First-principles data

Hf₃ZnO in #63 by r2SCAN → electronic density of states near the Fermi level (within about 0.2 eV) 0.516 states/eV per atom
WTiC₂ in #157, (101̄0) slab, t_film = 14.8 Å by PBEsol → electron work function 5.1 eV
MgCoCuO₃ in #31 by HSE06 (remark: doubtful) → net magnetic moment μ 0.7 μ_B/atom
In₄AgAu₃As₈ in #2 by PET-MAD-S 1.6 (machine-learned potential) (remark: doubtful: it relaxed to a cell whose proportions differ from the given one's by over 8%) → G_H 21.51 GPa, Young's modulus (Voigt–Reuss–Hill average) 55.86 GPa, highest Γ-point phonon frequency of the simulation cell 247.6 cm⁻¹, E_mix (ref. InAuAs₂ and InAgAs₂, both C2/m) -2.740 meV/atom, polycrystalline Poisson's ratio ν (Hill average) 0.298, polycrystalline longitudinal sound velocity 3.051 km/s
Au₆Ag₅Sn in #12, (010) slab, t_film = 8.7 Å by r2SCAN → electron work function 4.4 eV
SrCuBi in R3m by mBEEF → electronic density of states near the Fermi level (within about 0.4 eV) 0.173 states/eV per atom
EuMgAl₃ in #22 by PBEsol → volume 22 Å³/atom
SnZnS2 in Cm, sheet, 1 layer by r2SCAN+D3(BJ) → electron effective mass m* 0.35 m₀
Sc₂NiIn₂Sn₄ in #65, (110) slab, t_film = 12.4 Å by SG4 → electronic density of states near the Fermi level (within about 0.2 eV) 0.507 states/eV per atom
Ti₅Ta in #189, Hf-on-Ta substitution, site fraction 1/6 by SevenNet-l3i5 (machine-learned potential) → ΔE_sub -0.2 eV
UCoAs₂ in #129, neutral interstitial N, relative to the pure elements, supercell of 32 atoms by LDA (remark: doubtful: it includes the strain energy of another functional's geometry) → energy of formation 0.2 eV
Ag₂CdSiS₄ in #121 by r2SCAN → electron effective mass m* 0.21 m₀
cadmium indium oxide in #141, Cu-on-Cd substitution, site fraction 1/4 by r2SCAN → lattice constant a 6.504 Å, cell length c 8.998 Å, mean distance between the dopant and its 4 nearest neighbours 2.049 Å, change in average atomic volume -2.244 %
HfNb₃CN₂ in #44 by r2SCAN+rVV10 → electronic density of states near the Fermi level (within about 0.2 eV) 0.419 states/eV per atom
BiSbSeTe2 in Cm, sheet, 2 layers by rVV10 → computed energy band gap 0.4 eV
ZnCdSn2Sb4 in I-4 by PBEsol → transverse sound velocity v_t of the polycrystalline aggregate 1.889 km/s, Θ_D (elastic) 196.7 K
CsCdInP₂ in #12, (100) slab, t_film = 20.5 Å by HSE06 → electron affinity χ 2.6 eV
Ti₂NbSn in #123, neutral Sn-site vacancy, calculated in a cell of 32 atoms by HSE06 → electronic density of states near the Fermi level (within about 0.4 eV) 0.754 states/eV per atom
HfTa₂Nb₂C₅ in #12, neutral C-site vacancy (next to 1 Hf, 3 Nb and 2 Ta), relative to the pure elements, supercell of 30 atoms by PBEsol → energy of formation 0.5 eV
Sc₄GaN₅ in #71 by MACE-MPA-0+D3(BJ) (machine-learned potential) → minimum optical phonon frequency ω_min at the Γ point (imaginary modes negative) 57.74 cm⁻¹
BaSr₂Pd in #63, (001) slab, t_film = 20.7 Å by r2SCAN → surface energy γ 0.4 J/m²
LaNiRhSn2 in P4/nmm, neutral Rh vacancy, 30-atom cell, from the pure elements by r2SCAN → energy of formation 1.4 eV
MgAl₂Se₄ in #121 by r2SCAN → lattice constant a 5.462 Å, cell length c 11.87 Å
AgGaO2 in Pna21, (010) surface, 10.6 Å film by r2SCAN+rVV10+SOC (remark: doubtful: it includes the strain energy of another functional's geometry) → surface energy γ 1.4 J/m²